DFT results

When the reaction CoCp(CO)2 → Co(C5H5)(CO)* + CO* (CoCp(CO)2 = dicarbonyl(cyclopentadienyl)cobalt) on clean (0001) surface of cobalt (0.84 nm² cell, gas at 10 Pa) is calculated with transition-state theory on rev-vdW-DF2//r2SCAN+rVV10 (remark: this method missed its lab check on sticking probabilities; with estimated vibrations), the Arrhenius activation energy of the reaction from the adsorbed state at 250 °C is 0.14 eV, the base-10 logarithm of the unimolecular rate constant from the adsorbed state in s⁻¹ at 250 °C is 11.9, the log10(k<sub>rev</sub>/s⁻¹) at 250 °C is 8.7 and the lg of the reactive collision probability at the surface at 250 °C is 0.0.

When the reaction [C6H5N]H* + InCp → [C6H5N]In* + CpH (InCp = (cyclopentadienyl)indium) at a full inhibitor layer of aniline (bound by aniline → C6H6N* + ½ H2; 4.5 per nm²), less one molecule per cell, on bare TiN(100) (1.78 nm² cell, gas at 10 Pa) is calculated with transition-state theory on optB88-vdW//r2SCAN+rVV10 (remark: not checked against measurements; its electronic state is in doubt; with estimated vibrations), the Arrhenius activation energy of the reaction from the adsorbed state at 250 °C is 1.43 eV and the base-10 logarithm of the unimolecular rate constant from the adsorbed state in s⁻¹ at 250 °C is -1.3.

We ran r2SCAN+rVV10 on the reaction Si-H* + Hf(NMe2)4 → Si-NMe2* + HfH(NMe2)3 (Hf(NMe2)4 = tetrakis(dimethylamido)hafnium) on (0001)-oriented β-Si<sub>3</sub>N<sub>4</sub> surface exposing 6.0 Si-H sites/nm² and 6.0 NH sites/nm² (1.50 nm² cell) (remark: this method missed its lab check on barriers) and found that its activation barrier relative to the adsorbed state is 1.30 eV and its saddle-point energy relative to the isolated reactants is 0.46 eV.

When trichloro(cyclopentadienyl)hafnium adsorbed on a full inhibitor layer of acetylacetone (enol) (bound by Hacac + OH* → C5H7O2* + H2O; 3.3 per nm²) on amorphous HfO<sub>2</sub> with 6.7 OH/nm² (1.19 nm² cell) is calculated with optB88-vdW//r2SCAN+rVV10 (remark: not checked against measurements; one patch of a glass that a learned potential made), the adsorption energy for molecular (undissociated) adsorption, negative if favourable is -0.78 eV.

We ran optB88-vdW//r2SCAN+rVV10 on tetrakis(dimethylamido)hafnium adsorbed on a full inhibitor layer of 1,3-diisopropylimidazol-2-ylidene (bound by IiPr → C9H15N2* + ½ H2; 1.9 per nm²), less one molecule per cell, on clean (0001) surface of ruthenium (1.57 nm² cell) (remark: not checked against measurements; it binds more strongly between the inhibitors) and found that its adsorption energy for molecular (undissociated) adsorption, negative if favourable is -1.32 eV.

When the reaction Ta(NtBu)(NMe2)3 → C10H26N4Ta* + H* (by C-H scission; Ta(NtBu)(NMe2)3 = (tert-butylimido)tris(dimethylamido)tantalum) at a full inhibitor layer of butanethiol (bound by BuSH → C4H9S* + ½ H2; 6.1 per nm²) on clean (110) surface of tungsten (1.48 nm² cell, gas at 10 Pa) is calculated with transition-state theory on rev-vdW-DF2//r2SCAN+rVV10 (remark: not checked against measurements; from a constrained structure, not a true saddle; the final products' energy is unknown; with estimated vibrations), the log10(r<sub>net</sub> / s⁻¹) per site at 150 °C, competing reactions neglected is -79.9, the log10(r<sub>net</sub> / s⁻¹) per site at 250 °C, competing reactions neglected is -66.0 and the log10(r<sub>net</sub> / s⁻¹) per site at 350 °C, competing reactions neglected is -56.5.

When bis(ethylcyclopentadienyl)ruthenium adsorbed on a full inhibitor layer of 3-hexyne (bound by hexyne + H* → C6H11*; 2.7 per nm²) on amorphous WO3 with 4.1 OH per nm² (a model of tungsten's native oxide) (1.46 nm² cell) is calculated with r2SCAN+rVV10 (remark: one patch of a glass that a learned potential made), the minimum interatomic distance between H of the adsorbed molecule and O of the substrate surface is 2.52 Å, the h(Ru) of the precursor above the uppermost heavy atom of the unperturbed layer is 1.3 Å and the net Bader charge of the adsorbed molecule is 0.02 e.

We ran transition-state theory on HSE06-D3(BJ)//r2SCAN+rVV10 on the reaction O-H* + Ir(MeCp)(chd) → O-Ir(MeCp)(chd·H)* (Ir(MeCp)(chd) = (1,3-cyclohexadiene)(methylcyclopentadienyl)iridium) on methylated amorphous SiO2 (a model of SiOCH), with 2.8 Si-CH3 and 1.4 OH per nm² (1.45 nm² cell, gas at 10 Pa) (remark: r2SCAN+rVV10 missed its lab check on sticking probabilities; one patch of a glass that a learned potential made; the slab may have a lower form) and found that its Arrhenius activation energy of the reaction from the adsorbed state at 250 °C is 1.50 eV, its base-10 logarithm of the unimolecular rate constant from the adsorbed state in s⁻¹ at 250 °C is -3.0, its log10(k<sub>rev</sub>/s⁻¹) at 250 °C is 2.3 and its log10 of the one-way (forward) rate per site in s⁻¹ at 250 °C, with no reverse reaction is -9.1.